DFT results

According to DD-PBE0 on HSE06 geometries, the H-vacancy pair (H(i)–V(As)) in gallium(III) arsenide (charge +1, spin 1/2, about Cs symmetry, nucleus: As with 4 Ga at 2.45 Å, 6.22 Å from the atom with the most spin) (remark: this charge is never the stable one; the isotropic part lacks core polarization) has an isotropic ⁷⁵As hyperfine coupling a of 53.7 MHz and an axial ⁷⁵As hyperfine coupling b (A∥ = a + 2b) of 5.25 MHz.